Formula	Space group	System	Theory	Electron work function [eV]
MgMnV(PO4)2F2	P-1	(001)-oriented surface, O-terminated, with PF, O and O beneath	r2SCAN	7.61
Mg3FeAl9Si5	P-62m	(0001) surface, ending in Mg3Si over 2 Si	r2SCAN	4.00
SnGe3	P-4m2	(001)-oriented surface, Sn-terminated, with Ge beneath	r2SCAN	4.34
BaMg2Si2	I4/mmm	(101)-oriented surface, Mg-terminated, with Si beneath	r2SCAN	3.77
BaIr2Si2	P21/c	(110)-oriented surface, Ba-terminated, with BaSi beneath	r2SCAN	2.63
Tc2P3	C2/m	(20-1)-oriented surface, terminated by a half-occupied layer of TcP, with TcP beneath	r2SCAN	4.04
NiMnSe2	P-3m1	(10-11)-oriented surface, terminated by a half-occupied layer of Ni, with Se beneath	r2SCAN	4.97
Eu3Al2P4	C2/c	(001) surface, ending in half a plane of Eu over Al	r2SCAN	2.63
DyMn12	I-4m2	(100) surface, ending in Mn over Mn and 4 Mn	r2SCAN	4.41
AuSnAs	C2	(110)-oriented surface, Sn-terminated, with Au beneath	r²SCAN+rVV10	4.23
HfAg	P4/nmm	(100)-oriented surface, terminated by a half-occupied layer of HfAg, with HfAg beneath	r2SCAN	3.44
ScTi2Sn	Cmcm	(110)-oriented surface, Sn-terminated, with Ti beneath	r2SCAN	4.53
YbNi5	P6/mmm	(10-11) surface, ending in half a plane of Ni over Ni and YbNi2	r2SCAN	4.19
niobium triselenide	P21/m	(100)-oriented surface, Se-terminated, with Se, Nb, Se, Se, Se, Se and Nb beneath	r²SCAN+rVV10	4.36
NiSi3P4	I-42m	(001) surface, ending in NiSi over 2 P	r2SCAN	4.50
ScPd	Pm-3m	(100)-oriented surface, terminated by a half-occupied layer of Pd, with Sc beneath	r2SCAN	4.12
VOs	Pm-3m	(111)-oriented surface, V-terminated, with Os beneath	r2SCAN	3.74
Ag3SnP7	P21/m	(100)-oriented surface, Ag2Sn-terminated, with 3 P beneath	r2SCAN	4.92
LaIrGe	I41md	(101)-oriented surface, La-terminated, with Ir beneath	r2SCAN	2.60
Sr6FeIr2O12	C2/m	(110)-oriented surface, terminated by a half-occupied layer of O, with Sr, O and FeO beneath	r2SCAN	3.35
BiTeS	C2/m	(10-1)-oriented surface, terminated by a half-occupied layer of S, with Bi beneath	r²SCAN+rVV10	5.32
Cr3Si-type Mo3Al	-	(100)-oriented surface, Mo-terminated, with Mo2Al beneath	r2SCAN	4.14
Mn3Co3Ga2	Pmmm	(100)-oriented surface, MnCoGa2-terminated, with Mn2Co2 beneath	r2SCAN	4.59
Ho2NiSn6	Cmmm	(010)-oriented surface, terminated by 2 Sn, with Ni beneath	r2SCAN	4.38
Zr3Au2Al	Fd-3m	(111)-oriented surface, terminated by 3 Al, with Au beneath	r2SCAN	4.15
Cu2MnAl Heusler alloy	-	(100)-oriented surface, MnAl-terminated, with 2 Cu beneath	r2SCAN	4.19
YFe2Ge2	I4/mmm	(101)-oriented surface, Y-terminated, with Fe beneath	r2SCAN	2.64
Mg3Mo2Al18	Fd-3m	(111) surface, ending in 6 Al over 3 Al	r2SCAN	4.07
Ca3Ni4Si4	I-43m	(100)-oriented surface, terminated by a half-occupied layer of Ca, with 2 Ni beneath	r2SCAN	2.37
Sr2RhPdGa4	Amm2	(100) surface, ending in Ga over SrPd	r2SCAN	3.88
Co9Se8	Fm-3m	(111)-oriented surface, Co-terminated, with Co and 4 Se beneath	r2SCAN	3.81
lutetium nickelate	Imma	(010)-oriented surface, O-terminated, with Ni beneath	r2SCAN	6.45